First-principles data

harmonic transition-state theory on optB88-vdW//rev-vdW-DF2 gives the reaction Mo(CH2CHCH2)Cp(CO)2* → Mo(CH2CHCH2)(CO)2* + (Cp)* on Mo(110) precovered with 1.7 CH2CHCH2 per nm² (surface cell area 1.75 nm²) (remark: the same calculation in rev-vdW-DF2 missed its lab check on clean surfaces' barriers; an adsorbed state may be short-lived; a lower path may have been missed; only an estimate, as no saddle converged; may be too fast, as any rise to the separated fragments isn't counted; DFT didn't follow the whole path) a log10(k1/s⁻¹), forward step, T = 200 °C of -14.7, a log10(k1/s⁻¹), forward step, T = 300 °C of -9.6 and a log10(k1/s⁻¹), forward step, T = 400 °C of -6.0.
harmonic transition-state theory on RPBE//rev-vdW-DF2 gives the reaction Ru(chd)* → Ru* + chd* on Ru(10-11) (chd: 1,3-cyclohexadiene) (remark: DFT didn't follow the whole path) a log10(k1/s⁻¹), forward step, T = 200 °C of -0.3, a log10(k1/s⁻¹), forward step, T = 300 °C of 2.0, a log10(k1/s⁻¹), forward step, T = 400 °C of 3.6 and a log10 of the reverse rate coefficient in s⁻¹ per surface site at 300 °C, for unit coverages of the reacting species of 3.4.
harmonic transition-state theory on rev-vdW-DF2 predicts that the reaction SiHF2* → SiHF* + F* on Rh(111) (remark: this method missed its lab check on barriers) has a log10(k1/s⁻¹), forward step, T = 200 °C of -0.2, a log10(k1/s⁻¹), forward step, T = 300 °C of 2.0, a log10(k1/s⁻¹), forward step, T = 400 °C of 3.6 and a log10 of the reverse rate coefficient in s⁻¹ per surface site at 300 °C, for unit coverages of the reacting species of 10.1.
harmonic transition-state theory on optB88-vdW//rev-vdW-DF2 predicts that the reaction Ir(EtCp)(chd)* → Ir(chd)* + (EtCp)* on Ir(211) (chd: 1,3-cyclohexadiene) (remark: the same calculation in rev-vdW-DF2 missed its lab check on barriers) has a log10(k1/s⁻¹), forward step, T = 200 °C of 12.0, a log10(k1/s⁻¹), forward step, T = 300 °C of 12.1, a log10(k1/s⁻¹), forward step, T = 400 °C of 12.3, a log10 of the reverse rate coefficient in s⁻¹ per surface site at 300 °C, for unit coverages of the reacting species of -0.2 and a log10 of the reaction probability per gas-surface collision at 300 °C of 0.0.
harmonic transition-state theory on rev-vdW-DF2 gives SiF2I* → SiF2* + I* on the Ni/Si-terminated NiSi(010) surface (lattice parameters b < a < c) (remark: this method missed its lab check on barriers) a log10(k1/s⁻¹), forward step, T = 200 °C of 10.7, a log10(k1/s⁻¹), forward step, T = 300 °C of 11.1, a log10(k1/s⁻¹), forward step, T = 400 °C of 11.3 and a log10 of the reverse rate coefficient in s⁻¹ per surface site at 300 °C, for unit coverages of the reacting species of 6.0.